Simulation summary

Within r²SCAN, V2MoRh (space group P4/mmm, tetragonal) is found to have a μ_0M_s of 0.16 T and a DOS spin polarization at EF of 41 %. Mg4CuIn (space group C2/c) was studied in r²SCAN, where its average Bader charge of Mg equals 1.37 e, its average Bader charge of Cu equals -2.68 e and its average Bader charge of In equals -2.80 e.